First-principles data

Within r2SCAN+rVV10, F5 Pt1 (space group P2₁/c, monoclinic) is found to have a first-neighbor distance r(Pt–F) of 1.84 angstrom.
Al4 Cu1 Mn3 (space group P4/mmm, tetragonal) was studied in DFT-r2SCAN, where its first-neighbor distance r(Cu–Al) equals 2.58 angstrom and its first-neighbor distance r(Mn–Al) equals 2.64 angstrom.
As1 Ba6 Br3 Se2 (space group C2/m, monoclinic) was studied in r2SCAN+rVV10, where its first-neighbor distance r(Ba–As) equals 3.19 angstrom, its first-neighbor distance r(Ba–Se) equals 3.24 angstrom and its first-neighbor distance r(Ba–Br) equals 3.38 angstrom.
Au5 Mn3 (space group P4/mmm, tetragonal) was studied in DFT-r2SCAN, where its first-neighbor distance r(Mn–Au) equals 2.75 angstrom.
Ge1 Pd1 Sn2 Sr1 (space group I4mm, tetragonal) was studied in DFT-r2SCAN, where its first-neighbor distance r(Pd–Ge) equals 2.45 angstrom, its first-neighbor distance r(Pd–Sn) equals 2.69 angstrom and its first-neighbor distance r(Sr–Ge) equals 3.45 angstrom.
Au1 Ca1 Ga5 (space group P4/mmm, tetragonal) was studied in DFT-r2SCAN, where its first-neighbor distance r(Au–Ga) equals 2.65 angstrom, its first-neighbor distance r(Ga–Ga) equals 2.89 angstrom and its first-neighbor distance r(Ca–Ga) equals 2.98 angstrom.
Within r2SCAN+rVV10, Mn1 Te3 Y1 (space group P2₁/m, monoclinic) is found to have a first-neighbor distance r(Mn–Te) of 2.70 angstrom and a first-neighbor distance r(Y–Te) of 3.07 angstrom.
Within DFT-r2SCAN, YCo2RhB (space group P4/mmm) is found to have a first-neighbor distance r(Co–B) of 2.01 angstrom, a first-neighbor distance r(Rh–B) of 2.07 angstrom and a first-neighbor distance r(Y–Rh) of 2.84 angstrom.
Within r2SCAN+rVV10, Cl1 O1 Rb3 (space group Pnma, orthorhombic) is found to have a first-neighbor distance r(Rb–O) of 2.57 angstrom and a first-neighbor distance r(Rb–Cl) of 3.32 angstrom.
LaIrSn3 (space group I4mm) was studied in DFT-r2SCAN, where its first-neighbor distance r(Ir–Sn) equals 2.54 angstrom and its first-neighbor distance r(La–Sn) equals 3.46 angstrom.
Li1 Mg2 Tl1 (space group Fm3̄m, cubic) was studied in DFT-r2SCAN, where its first-neighbor distance r(Li–Mg) equals 2.99 angstrom and its first-neighbor distance r(Mg–Tl) equals 2.99 angstrom.
Pr2Zn17 (space group R-3m) was studied in DFT-r2SCAN, where its first-neighbor distance r(Zn–Zn) equals 2.56 angstrom and its first-neighbor distance r(Pr–Zn) equals 3.12 angstrom.
As1 H1 Mn2 O5 (space group Pnnm, orthorhombic) was studied in r2SCAN+U, where its first-neighbor distance r(H–O) equals 0.97 angstrom, its first-neighbor distance r(As–O) equals 1.69 angstrom and its first-neighbor distance r(Mn–O) equals 2.10 angstrom.
Al5 Ga8 Zn1 (space group I4̄, tetragonal) was studied in DFT-r2SCAN, where its first-neighbor distance r(Ga–Al) equals 2.59 angstrom, its first-neighbor distance r(Ga–Ga) equals 2.63 angstrom and its first-neighbor distance r(Zn–Ga) equals 2.64 angstrom.
Within r2SCAN+rVV10, Sb3 Sc2 Y3 (space group P6₃/mcm, hexagonal) is found to have a first-neighbor distance r(Y–Sb) of 3.02 angstrom and a first-neighbor distance r(Sc–Sc) of 3.04 angstrom.
Within r2SCAN+U+rVV10, Na2WCl6 (space group P21/c) is found to have a first-neighbor distance r(W–Cl) of 2.38 angstrom and a first-neighbor distance r(Na–Cl) of 2.78 angstrom.
Within r2SCAN+rVV10, Ac2 Cs3 S6 U1 (space group C2/m, monoclinic) is found to have a first-neighbor distance r(U–S) of 2.87 angstrom, a first-neighbor distance r(Ac–S) of 3.00 angstrom and a first-neighbor distance r(Cs–S) of 3.51 angstrom.
Cd1 Pd1 Pr1 (space group P6̄2m, hexagonal) was studied in DFT-r2SCAN, where its first-neighbor distance r(Pd–Cd) equals 2.80 angstrom and its first-neighbor distance r(Pr–Pd) equals 3.09 angstrom.
Within DFT-r2SCAN, Pt3 Sb4 U3 (space group I4̄3d, cubic) is found to have a first-neighbor distance r(Pt–Sb) of 2.75 angstrom and a first-neighbor distance r(U–Pt) of 3.00 angstrom.
Rh5Pt6Zn (space group Immm) was studied in DFT-r2SCAN, where its first-neighbor distance r(Rh–Rh) equals 2.71 angstrom, its first-neighbor distance r(Pt–Zn) equals 2.72 angstrom and its first-neighbor distance r(Rh–Pt) equals 2.72 angstrom.
Within DFT-r2SCAN, Hf1 Na1 O5 P1 (space group C2/c, monoclinic) is found to have a first-neighbor distance r(P–O) of 1.54 angstrom, a first-neighbor distance r(Hf–O) of 1.98 angstrom and a first-neighbor distance r(Na–O) of 2.19 angstrom.
Bi2 La5 Pd1 (space group Pnma, orthorhombic) was studied in r2SCAN+rVV10, where its first-neighbor distance r(La–Pd) equals 2.92 angstrom and its first-neighbor distance r(La–Bi) equals 3.34 angstrom.
Within DFT-r2SCAN, Ag1 Fe1 La3 (space group C2/m, monoclinic) is found to have a first-neighbor distance r(Fe–Fe) of 2.40 angstrom, a first-neighbor distance r(La–Fe) of 2.93 angstrom, a first-neighbor distance r(Ag–Ag) of 3.06 angstrom and a first-neighbor distance r(La–Ag) of 3.10 angstrom.
Cu1 O6 Pd1 Rh2 (space group Cmmm, orthorhombic) was studied in r2SCAN+U, where its first-neighbor distance r(Pd–O) equals 1.92 angstrom, its first-neighbor distance r(Rh–O) equals 1.95 angstrom and its first-neighbor distance r(Cu–O) equals 2.08 angstrom.
Ag1 K1 Na1 Sb1 (space group P2₁/m, monoclinic) was studied in r2SCAN+rVV10, where its first-neighbor distance r(Ag–Sb) equals 2.70 angstrom, its first-neighbor distance r(Na–Sb) equals 3.20 angstrom and its first-neighbor distance r(K–Ag) equals 3.45 angstrom.
Ge4 Ir3 La2 Nb1 (space group P4̄m2, tetragonal) was studied in DFT-r2SCAN, where its first-neighbor distance r(Ir–Ge) equals 2.49 angstrom, its first-neighbor distance r(Nb–Ge) equals 2.63 angstrom and its first-neighbor distance r(La–Ge) equals 3.25 angstrom.
Rb2 S1 Se3 U1 (space group Immm, orthorhombic) was studied in r2SCAN+rVV10, where its first-neighbor distance r(U–S) equals 2.57 angstrom, its first-neighbor distance r(U–Se) equals 2.60 angstrom and its first-neighbor distance r(Rb–Se) equals 3.45 angstrom.
Within r2SCAN+rVV10, C₁₅H₁₃NO₄ (space group P1̄, triclinic) is found to have a first-neighbor distance r(H–O) of 0.97 angstrom, a first-neighbor distance r(H–N) of 1.02 angstrom, a first-neighbor distance r(C–H) of 1.08 angstrom, a first-neighbor distance r(C–O) of 1.25 angstrom, a first-neighbor distance r(C–N) of 1.36 angstrom and a first-neighbor distance r(C–C) of 1.37 angstrom.
Within DFT-r2SCAN, Cr1 Pd9 Sc2 (space group P4/mmm, tetragonal) is found to have a first-neighbor distance r(Cr–Pd) of 2.76 angstrom, a first-neighbor distance r(Pd–Pd) of 2.76 angstrom and a first-neighbor distance r(Sc–Pd) of 2.79 angstrom.
TlGaUCl6 (space group P-31c) was studied in r2SCAN+U, where its first-neighbor distance r(U–Cl) equals 2.64 angstrom, its first-neighbor distance r(Ga–Cl) equals 2.99 angstrom and its first-neighbor distance r(Tl–Cl) equals 3.23 angstrom.
Within r2SCAN+rVV10, C14H10FN3O (space group P-1) is found to have a first-neighbor distance r(H–N) of 1.02 angstrom, a first-neighbor distance r(C–H) of 1.08 angstrom, a first-neighbor distance r(C–O) of 1.24 angstrom, a first-neighbor distance r(C–N) of 1.31 angstrom, a first-neighbor distance r(C–F) of 1.36 angstrom and a first-neighbor distance r(C–C) of 1.38 angstrom.
Within r2SCAN+U, Np1 O4 P1 (space group P2₁/c, monoclinic) is found to have a first-neighbor distance r(P–O) of 1.53 angstrom and a first-neighbor distance r(Np–O) of 2.44 angstrom.